a-InGaZnO4 obtained at a quenching rate of 3 K ps⁻¹, Zn atom (bonded to 4 O; to 5 O without the defect; 3.92 Å from the defect) at interstitial H (charge -1; as a hydroxyl; nearest metals Ga at 2.3 Å, Zn at 2.5 Å, Zn at 2.6 Å, In at 3.0 Å and Zn at 3.1 Å); r²SCAN (remark: not checked against measurements; a learned potential made the glass; it may ionize in a larger cell; metals trap two of the electrons, and in HSE06 such forms are almost never as stable as charge +1; without the cell's charged background, about 0.2 eV higher per unit of positive charge; with the core hole its sign may differ); initial-state Zn 1s binding energy relative to the average for zinc in the defect-free film: 0.09 eV; initial-state ΔBE(Zn 1s) vs. the same atom without the defect: 0.36 eV